DFT results

Task: estimate the PBEsol result for a neutral Cu interstitial in Ga7P4As2Sb in P1 (28-atom cell).
Answer: greatest distance moved by any host atom 0.136 Å

Task: estimate the PBE result for a neutral Ti monovacancy (VTi) in TaTiN<sub>2</sub> in P-3m1 (36-atom host supercell).
Answer: density of states within about 0.4 eV of the Fermi energy 0.503 states/eV per atom

Q: What does mBJ give for Pb at the Al position (PbAl) (site 2 of 2) in Al<sub>2</sub>B<sub>3</sub>N<sub>5</sub> in R3m (1 out of 8)?
A: The cell spin magnetic moment is 1 μ_B and the maximum local spin moment is 0.313 μ_B.

Q: What does r2SCAN give for the (11-20) surface of K4ZnP2 in R-3m (11.3 Å film)?
A: The γ<sub>surf</sub> is 0.34 J/m^2.

Task: estimate the PET-OMAD-S (machine-learned potential) result for Pt4Tl2P3I3 in P3m1.
Answer: atomic volume 22.8 Å3/atom

Q: What does PBE give for the (11-20) surface of ordered Ga<sub>0.5</sub>Al<sub>0.5</sub>Sb in R3m (13.2 Å thick layer)?
A: The VBM depth below vacuum is 4.65 eV.

Task: estimate the PBE result for AgAl<sub>3</sub> in Pm-3m.
Answer: incompressibility 82 GPa

Task: estimate the LDA result for a sheet of 3R-MoSe2 in R3m (2 layers) (remark: doubtful).
Answer: VBM depth below vacuum 5.31 eV

Task: estimate the LDA result for Ni substituting for Cr in HfZr2CrN4 in R3m (1 in 4).
Answer: density of states within about 0.4 eV of the Fermi energy 0.346 states/eV per atom, near-E<sub>F</sub> spin polarization -3.99 %, cell spin magnetic moment 6.649 μ_B and maximum local spin moment 2.102 μ_B

Q: What does PBE+D3(BJ) give for the (11-20) surface of Na<sub>3</sub>Cl<sub>2</sub>Br in P-6m2 (8.0 Å thick layer)?
A: The VBM depth below vacuum is 6.60 eV.

Task: estimate the TPSS result for ordered Au<sub>2</sub>PbAs<sub>0.5</sub>PSb<sub>0.5</sub> in Cm.
Answer: density of states within about 0.4 eV of the Fermi energy 0.346 states/eV per atom

Q: What does r2SCAN+rVV10 give for rhombohedral TiAlO3 in R3c (remark: doubtful: it includes the strain energy of another functional's geometry)?
A: The ΔH<sub>f</sub> is -3.22 eV per atom.